Computed values

r2SCAN run on Hg2Cd3S4Se [R3m], +3% biaxial strain in the (0001) plane finished: atomic volume = 27.1 Å³ per atom
PBEsol run on SrAgSn [Imm2] finished: atomic volume = 26.1 Å³ per atom
SG4 run on AgBa4 [Pm-3m, #221] finished: atomic volume = 55.5 Å³ per atom
r2SCAN+SOC run on Ag3Ba2Ga [Pmm2, #25] finished: atomic volume = 29.3 Å³ per atom